| Formula | Symmetry | Case | experiment | Method | Remark | Formation energy [eV per atom] |
|---|---|---|---|---|---|---|
| monoclinic Cd₄S₂SeTe | Cm, monoclinic | - | - | r2SCAN | - | -0.7 |
| orthorhombic V₂W₂C₃ | Imm2, orthorhombic | - | - | PET-OMat-S (machine-learned potential) | - | -0.2 |
| monoclinic Sr₂Ag₂Se₃ | C2/m, monoclinic | - | - | r²SCAN+D3(BJ)-ATM | doubtful: it includes the strain energy of another functional's geometry | -1.4 |
| BaNiSnSb | Cmcm | - | - | MACE-MPA-0 (machine-learned potential) | - | -0.6 |
| Fe3Ni4Ga | P4/mmm | - | - | optB88-vdW | doubtful: it includes the strain energy of another functional's geometry | -0.1 |
| trigonal CaYZn₂Ge₂ | P3̄m1, trigonal | - | - | PET-OMat-S (machine-learned potential) | - | -0.6 |
| monoclinic CuAg₂C₃N₃SeS₂ | Cm, monoclinic | - | - | PBEsol | - | 0.3 |
| trigonal CdSnTeO₆ | P312, trigonal | - | - | LDA | - | -1.6 |
| Tl2Ga2SSe3 | R3m | - | - | r2SCAN | doubtful: it includes the strain energy of another functional's geometry | -0.4 |
| Ca2Mg3InZn4 | C222 | - | - | HSE06 | - | -0.2 |
| hexagonal CdHgO₂ | P6₃/mmc, hexagonal | - | - | HSE06 | - | -0.7 |
| NaN3 | R-3m | started as R-3m | formation enthalpy 22 kJ/mol (298 K) | PBEsol | - | -0.2 |